Within r2SCAN, cubic Ti₈N₇ in P4₃32, no. 212 is found to have a volume of 10.1 Å³ per atom. trigonal Sn₂SbAsTe₂ in P3m1, no. 156 was studied in r2SCAN+rVV10, where its energy of formation equals -0.16 eV per atom.